1. (010)-oriented ordered PbS0.8Te0.2 surface (C2/m, no. 12), 8.6 Å thick layer: PBE IP 4.7 eV
2. (11-20)-oriented ordered Sn0.25Si0.25Ge0.5 surface (P3m1, no. 156), 4.2-Å-thick slab passivated with hydrogen: PBE IP 5.4 eV
3. (100)-oriented TiSnO4 surface (I-4m2, no. 119), 5.8 Å thick layer: PBE IP 6.4 eV
4. (001)-oriented cubic Na3SbSe4 surface, 7.4 Å thick layer: r2SCAN+D4 IP 6.2 eV
5. (11-20)-oriented MnZn4Se5 surface (R3m, no. 160), 6.1 Å thick layer: AM05 IP 5.0 eV
6. (11-20)-oriented CaCd2As2 surface (P-3m1, no. 164), 6.7 Å thick layer: HSE06@PBE IP 4.7 eV
7. Ga6Se3Te2S, neutral point defect V_{Se} (site 2 of 2) in a sheet, simulation box of 36 atoms: WC (remark: doubtful) IP 5.4 eV
8. (11-20)-oriented B2NP surface (R3m, no. 160), 8.7 Å thick layer: vdW-DF-cx IP 4.9 eV
9. (100)-oriented Cd2ZnTe3 surface (I-4m2, no. 119), 9.1 Å thick layer: PBE+D3(BJ) IP 5.3 eV
10. SnSSe (P3m1, no. 156), sheet, 1L: PBE+D3 (remark: doubtful) IP 6.0 eV
11. (10-10)-oriented Al6SbAs5 surface (P31m, no. 157), 12.2 Å thick layer: HSE06@PBE IP 5.6 eV
12. Zn2SSe (R3m), (11-20) surface, 3.9 Å film: LDA IP 6.0 eV
13. (110)-oriented chalcopyrite BeSiN2 surface, 5.8 Å thick layer: HSE06 IP 7.1 eV
14. MnReS4 (P-1, no. 2), sheet, 1L: PBE+D3(BJ) IP 5.8 eV
15. (110)-oriented rock salt SrO surface, 9.0 Å thick layer: LDA IP 3.4 eV
16. (11-20)-oriented ordered Mg0.5Cd0.5Te surface (P3m1, no. 156), 9.1 Å thick layer: PBEsol IP 5.7 eV
17. (010)-oriented ordered Sn0.5Si0.5O2 surface (Cmmm, no. 65), 12.9 Å thick layer: PBE IP 7.1 eV
18. (010)-oriented GaAl2P2As surface (Imm2, no. 44), 11.7 Å thick layer: PBE IP 5.3 eV
19. (11-20)-oriented 2H-ZnS surface, 3.8 Å thick layer: HSE06@PBE IP 7.2 eV [experiment: ZnS (phase not stated): ionisation energy 7.5 eV (photothreshold)]
20. Si (C2/m), (001) surface, 7.9 Å film, hydrogen-capped: TPSS IP 5.1 eV
21. (10-11)-oriented Sc2O3 surface (R-3c, no. 167), 8.9 Å thick layer: WC IP 5.5 eV
22. BiSbSe2Te, sheet: r2SCAN IP 5.7 eV
23. (11-20)-oriented B4 MgSe surface, 10.5 Å thick layer: rVV10 IP 6.3 eV
24. (100)-oriented BaCdPF surface (P4/nmm, no. 129), 8.7 Å thick layer: r2SCAN IP 3.7 eV